Calculated properties

| Formula | Space group | System | Theory | Remark | Result |
|---|---|---|---|---|---|
| orthorhombic perovskite YGaO3 | - | - | MACE-MPA-0+D3(BJ) (machine-learned potential) | - | incompressibility 188 GPa |
| RbMgRhCl6 | No. 149 | - | hybrid DFT (HSE06) | - | heat of formation -1.5 eV/atom |
| LaPt4Ag | F-43m | In substituting for Ag, 1 in 8 | r²SCAN+rVV10 | - | DOS near EF (about ±0.4 eV) 0.516 states/eV per atom |
| (010)-oriented ZrTaC2 surface | No. 59 | 9.1 Å film | r²SCAN+rVV10 | doubtful: it includes the strain energy of another functional's geometry | specific surface energy 1.8 J/m2 |
| (001)-oriented KCuS surface | No. 62 | 12.4 Å film | PBEsol+D3 | doubtful: it includes the strain energy of another functional's geometry | specific surface energy 0.5 J/m2 |
| Ag3Te2 | No. 113 | - | hybrid DFT (HSE06) | - | calculated energy band gap 0.0 eV |
| (010)-oriented Ga2AlB2P5 surface | No. 8 | 5.3 Å film | DFT-LDA | - | IP 5.6 eV |
| Ti4Mn2FePd | No. 119 | - | BEEF-vdW | - | DOS near EF (about ±0.4 eV) 0.597 states/eV per atom |